Computed values

- gas-phase dissociation tBu-dad⁺ → (CH3)2CNCHCHNC(CH3)3 + CH3⁺, parent molecule: 1,4-di-tert-butyl-1,4-diazabutadiene: ωB97M-V//ωB97X-D3(BJ) (remark: not checked against measurements; the ion is at best metastable) ΔE_diss(0 K) 4.25 eV
- gas-phase dissociation SnMe(OH)2⁺ → SnMe(OH)⁺ + OH: ωB97M-V//ωB97X-D3(BJ) (remark: not checked against measurements) ΔE_diss(0 K) 3.42 eV
- gas-phase dissociation ZnEt(NiPr2)⁺ → Zn(NiPr2) + C2H5⁺: ωB97M-V//ωB97X-D3(BJ) (remark: not checked against measurements) ΔE_diss(0 K) 4.03 eV
- gas-phase dissociation HfCl2(NEtMe)⁻ → HfCl2⁻ + NEtMe: ωB97M-V//ωB97X-D3(BJ) (remark: not checked against measurements) ΔE_diss(0 K) 3.50 eV
- the gas-phase dissociation SiFCl2I⁺ → SiFClI⁺ + Cl: ωB97M-V//ωB97X-D3(BJ) (remark: not checked against measurements) ΔE_diss(0 K) 2.63 eV
- gas-phase reaction RhI(CO)2⁻ → Rh(CO)2 + I⁻: ωB97M-V//ωB97X-D3(BJ) (remark: not checked against measurements) ΔE_diss(0 K) 1.97 eV
- the gas-phase dissociation ZnH(vinyl)⁻ → ZnH + C2H3⁻: ωB97M-V//ωB97X-D3(BJ) (remark: not checked against measurements; more diffuse functions might bind the anion more; the ion is at best metastable) ΔE_diss(0 K) 2.36 eV
- gas-phase fragmentation of SiCl3(NSi2H6)⁺ to Cl⁺ and neutral SiCl2(NSi2H6): ωB97M-V//ωB97X-D3(BJ) (remark: not checked against measurements) ΔE_diss(0 K) 8.30 eV
- gas-phase dissociation PO(OMe)⁺ → P(OMe)⁺ + O: ωB97M-V//ωB97X-D3(BJ) (remark: not checked against measurements) ΔE_diss(0 K) 4.52 eV
- gas-phase dissociation GeMe2(NMe2)⁺ → GeMe2⁺ + NMe2: ωB97M-V//ωB97X-D3(BJ) (remark: not checked against measurements) ΔE_diss(0 K) 4.10 eV
- gas-phase dissociation Ti(OiPr)4⁺ → Ti(OiPr)3⁺ + OiPr: ωB97M-V//ωB97X-D3(BJ) (remark: not checked against measurements) ΔE_diss(0 K) 1.98 eV
- the gas-phase dissociation Ta(O)H⁻ → TaH + O⁻: ωB97M-V//ωB97X-D3(BJ) (remark: not checked against measurements; includes a large, rough spin-orbit shift; a ground state's spin is unsure) ΔE_diss(0 K) 7.70 eV
- gas-phase dissociation Ti(iPr)Cl3⁻ → TiCl3⁻ + iPr: ωB97M-V//ωB97X-D3(BJ) (remark: not checked against measurements) ΔE_diss(0 K) 2.07 eV
- gas-phase dissociation SiCl3(OSiMe3)⁻ → SiCl2(OSiMe3) + Cl⁻: ωB97M-V//ωB97X-D3(BJ) (remark: not checked against measurements) ΔE_diss(0 K) 1.65 eV
- the gas-phase dissociation RuHF⁻ → RuH⁻ + F: ωB97M-V//ωB97X-D3(BJ) (remark: not checked against measurements; spin-contaminated) ΔE_diss(0 K) 5.67 eV
- dissociation of WCl⁺ into W and Cl⁺ in the gas phase: ωB97M-V//ωB97X-D3(BJ) (remark: not checked against measurements; includes a large, rough spin-orbit shift; a ground state's spin is unsure) ΔE_diss(0 K) 9.36 eV
- gas-phase dissociation SiCl3(NMe2)⁺ → SiCl2(NMe2) + Cl⁺: ωB97M-V//ωB97X-D3(BJ) (remark: not checked against measurements) ΔE_diss(0 K) 9.23 eV
- gas-phase dissociation Pt(CO)2(SMe2)⁺ → Pt(CO)2⁺ + Me2S: ωB97M-V//ωB97X-D3(BJ) (remark: not checked against measurements; far from the other functionals) ΔE_diss(0 K) 2.15 eV
- gas-phase fragmentation of TaHCl⁺ to Cl⁺ and neutral TaH: ωB97M-V//ωB97X-D3(BJ) (remark: not checked against measurements; includes a large, rough spin-orbit shift; a ground state's spin is unsure) ΔE_diss(0 K) 10.26 eV
- gas-phase dissociation MoCpF2⁻ → MoCpF + F⁻: ωB97M-V//ωB97X-D3(BJ) (remark: not checked against measurements) ΔE_diss(0 K) 2.81 eV
- gas-phase dissociation ZnCl(acac)⁻ → Zn(acac)⁻ + Cl, acac: acetylacetonato: ωB97M-V//ωB97X-D3(BJ) (remark: not checked against measurements) ΔE_diss(0 K) 3.81 eV
- gas-phase dissociation AlMe(OMe)2⁺ → Al(OMe)2 + CH3⁺: ωB97M-V//ωB97X-D3(BJ) (remark: not checked against measurements) ΔE_diss(0 K) 3.97 eV
- the gas-phase dissociation Si(NMe2)2(OH)⁺ → Si(NMe2)2⁺ + OH: ωB97M-V//ωB97X-D3(BJ) (remark: not checked against measurements) ΔE_diss(0 K) 5.59 eV
- gas-phase dissociation BMe2(SiCl3)⁺ → BMe2⁺ + SiCl3: ωB97M-V//ωB97X-D3(BJ) (remark: not checked against measurements) ΔE_diss(0 K) 0.62 eV